compound	space group	system	functional	remark	result
IrAl3	#194	Na3As-type structure, in shear on (0001) along [-12-10], other stresses relaxed	DFT-r2SCAN	-	elastic strain energy per atom at a shear strain of 1.4% 0.6 meV atom⁻¹; elastic strain energy per atom at a shear strain of 3.5% 3.4 meV atom⁻¹; elastic strain energy per atom at a shear strain of 7% 13.7 meV atom⁻¹; elastic strain energy per atom at a shear strain of 10.5% 30.3 meV atom⁻¹; elastic strain energy per atom at a shear strain of 14% 53.2 meV atom⁻¹; elastic strain energy per atom at a shear strain of 17.5% 81.6 meV atom⁻¹
O-doped Σ11 (113)[1-10] symmetric tilt grain boundary in fcc Au	-	one solute atom per 0.71 nm²	DFT-r2SCAN	not checked against measurements	FS segregation energy with the solute in its most stable site on either fracture surface, interstitial site in bulk Au as zero (negative = bound) -1.19 eV